First-principles data

* I in place of one Si atom in the top plane of the Si-terminated ZrSi2(021) surface, axes c < a < b, I relaxes off the site: BEEF-vdW on rescaled rev-vdW-DF2 geometries (remark: the same calculation in rev-vdW-DF2 missed its lab check on pure metals) substitution energy of I for Si (I referenced to gas-phase HI minus ½ H2, Si to solid Si) -1.91 eV, energy of segregation from the corresponding site 5.6 Å deep to this site (negative if favorable) -5.16 eV
* interstitial N at the (211) twin boundary in θ-CuAl2, most stable site, one solute atom per 0.74 nm²: r²SCAN smallest N-Al spacing around the N solute 1.84 Å, Bader partial charge of the N impurity atom -2.55 e, Voronoi volume of the N solute 10.5 Å^3
* amorphous InGaZnO4 of low density (5.24 g/cm³), O atom (neighbours Ga at 1.88 Å (which has 3 O), Ga at 1.88 Å (4 O), Zn at 2.08 Å (4 O), Zn at 2.34 Å (4 O); 2.84 Å from the defect) at an O vacancy holding one H (charge +1; as H on metal; the missing O was bonded to 1 In, 1 Ga and 1 Zn; nearest metals Ga at 1.5 Å, Zn at 2.4 Å, In at 3.3 Å, Zn at 3.4 Å and Zn at 3.4 Å): r²SCAN (remark: such values missed their lab check; a learned potential made the glass) ¹⁷O NMR quadrupolar coupling parameter C_Q 3.97 MHz, quadrupolar asymmetry 0.57
* SiO2 on Si(001), Si dangling bond (backed by three Si, a centre of the Pb family) near the interface, 0.9 Å into the Si from interface 1, total charge +1, reaction: Si-H + H in a bond of the channel → bare Si + H2: HISS (remark: one path at one site in one model; the H2 is bound to the site; may include a change elsewhere in the stack; the same calculation in HSE06 missed its lab check) E_rel of the initial state (ref. neutral DB alone, H2(g) and one hole at the Si VB edge) -0.96 eV, E_TS − [E(DB⁰) + E(H2, gas) + E(h⁺ at Si VBM)] 0.60 eV, relative energy of the final state (zero = isolated neutral dangling bond + H2 gas + hole at E_V of Si) 0.00 eV
* clean TiN(100) surface, MoF6 adsorbed on a full inhibitor layer of pyridine (bound by pyridine → C5H4N* + ½ H2; 4.5 per nm²), less one molecule per cell,, 1.78 nm² cell: transition-state theory on r2SCAN+rVV10 (remark: not checked against measurements; it binds more strongly between the inhibitors; its electronic state is in doubt; the adsorbed precursor is ionized, so this holds only at about one per cell; with estimated vibrations) log10 of the pre-exponential for desorption of the adsorbed molecule without reaction, in s⁻¹, at 400 °C 15.3
* Al3Ta (tantalum trialuminide) in I4/mmm, single Al self-diffusion hop by the vacancy mechanism, 2.71 Å jump with fractional vector -0.5, -0.5, 0, from the 4d Al site to an equivalent one, D022 structure: PBEsol + a wind-force scattering model (remark: the same calculation in r2SCAN missed its lab check; may be far off, as the crystal has few carriers; its sign is often wrong in transition metals) wind effective valence times resistivity, K, with the current parallel to the atomic jump (negative sign for a wind force along the electron flow) -69 μΩ cm
* rutile titania, lanthanum incorporated on the titanium sublattice: DD-RSH-CAM La–O nearest-neighbour bond length for charge +1 2.22 Å, off-center distance of the La dopant, charge state +1 0.55 Å, La–O nearest-neighbour bond length for charge -1 2.23 Å, off-center distance of the La dopant, charge state -1 0.31 Å
* CoSi2 (cobalt disilicide) in Fm-3m, 0.2 at.% excess Co: PBEsol + transition-state theory with r2SCAN vibrations (remark: the same calculation in r2SCAN missed its lab check on diffusion in compounds; a lower path may exist) local Arrhenius slope −k_B ∂ln D/∂(1/T) at 300 °C for net-transport, non-tracer D of whole formula units 3.95 eV